First-principles data

Q: What does PET-OMAD-S (machine-learned potential) give for HgIn2Se4 (I-4)?
A: The elastic stiffness constant C44 is 23.60 GPa, the Poisson's ratio from the Hill-averaged bulk and shear moduli is 0.257, the polycrystalline longitudinal sound velocity is 2.837 km s⁻¹, the transverse elastic wave velocity in the polycrystal is 1.623 km s⁻¹ and the Debye temperature derived from elastic moduli is 176.3 K.

Q: What does AM05 give for InGa3P3Sb (P3m1)?
A: The elastic stiffness constant C44 is 31.62 GPa, the Poisson's ratio from the Hill-averaged bulk and shear moduli is 0.262, the Vickers hardness (empirical model) is 5.566 GPa, the polycrystalline longitudinal sound velocity is 4.903 km s⁻¹, the transverse elastic wave velocity in the polycrystal is 2.785 km s⁻¹ and the Debye temperature derived from elastic moduli is 321.7 K.

Q: What does PET-OMat-S (machine-learned potential) give for KSbTe2 (R3m)?
A: The elastic stiffness constant C44 is 12.96 GPa, the Poisson's ratio from the Hill-averaged bulk and shear moduli is 0.290, the polycrystalline longitudinal sound velocity is 2.969 km s⁻¹, the transverse elastic wave velocity in the polycrystal is 1.613 km s⁻¹ and the Debye temperature derived from elastic moduli is 161.1 K.

Q: What does SevenNet-l3i5 (machine-learned potential) give for Rb2AsOF5 (I4mm)?
A: The elastic stiffness constant C44 is 6.61 GPa, the Poisson's ratio from the Hill-averaged bulk and shear moduli is 0.301, the polycrystalline longitudinal sound velocity is 2.553 km s⁻¹, the transverse elastic wave velocity in the polycrystal is 1.362 km s⁻¹ and the Debye temperature derived from elastic moduli is 169.7 K.

Task: estimate the DFT (LDA) result for CdIn2GeAs4 (I-42m).
Answer: elastic stiffness constant C44 38.92 GPa, Poisson's ratio from the Hill-averaged bulk and shear moduli 0.296, polycrystalline longitudinal sound velocity 4.203 km s⁻¹, transverse elastic wave velocity in the polycrystal 2.262 km s⁻¹ and Debye temperature derived from elastic moduli 253.9 K

Q: What does DFT (LDA) give for LaAgO (P4/nmm)?
A: The elastic stiffness constant C44 is 12.86 GPa, the Poisson's ratio from the Hill-averaged bulk and shear moduli is 0.349, the polycrystalline longitudinal sound velocity is 3.821 km s⁻¹, the transverse elastic wave velocity in the polycrystal is 1.841 km s⁻¹ and the Debye temperature derived from elastic moduli is 227.6 K.

Task: estimate the DFT (LDA) result for Rb2SiH6 (Fm-3m).
Answer: elastic stiffness constant C44 13.48 GPa, Poisson's ratio from the Hill-averaged bulk and shear moduli 0.282, polycrystalline longitudinal sound velocity 3.797 km s⁻¹, transverse elastic wave velocity in the polycrystal 2.092 km s⁻¹ and Debye temperature derived from elastic moduli 293.0 K

Task: estimate the PET-OMAD-S (machine-learned potential) result for AgAlSiSe4 (I-4).
Answer: elastic stiffness constant C44 27.61 GPa, Poisson's ratio from the Hill-averaged bulk and shear moduli 0.268, polycrystalline longitudinal sound velocity 3.642 km s⁻¹, transverse elastic wave velocity in the polycrystal 2.049 km s⁻¹ and Debye temperature derived from elastic moduli 236.3 K

Q: What does rVV10 give for SnGeBi2S5 (R3m)?
A: The elastic stiffness constant C44 is 11.62 GPa and the Poisson's ratio from the Hill-averaged bulk and shear moduli is 0.321.

Q: What does DFT-HSE06 give for Au2AgCoIn2 (P-4m2) (remark: not the ground state)?
A: The elastic stiffness constant C44 is 22.62 GPa and the maximum atom-resolved spin moment is 2.106 μB.

Q: What does PET-MAD-S 1.6 (machine-learned potential) give for WMoC (P-3m1)?
A: The elastic stiffness constant C44 is 108.0 GPa, the Poisson's ratio from the Hill-averaged bulk and shear moduli is 0.315, the polycrystalline longitudinal sound velocity is 5.861 km s⁻¹, the transverse elastic wave velocity in the polycrystal is 3.045 km s⁻¹ and the Debye temperature derived from elastic moduli is 437.4 K.

Q: What does PET-OMAD-S+D3(BJ) (machine-learned potential) give for In4GaAlAs6 (P3m1)?
A: The elastic stiffness constant C44 is 23.13 GPa, the Poisson's ratio from the Hill-averaged bulk and shear moduli is 0.311, the Vickers hardness (empirical model) is 4.101 GPa, the polycrystalline longitudinal sound velocity is 4.269 km s⁻¹, the transverse elastic wave velocity in the polycrystal is 2.235 km s⁻¹ and the Debye temperature derived from elastic moduli is 252.6 K.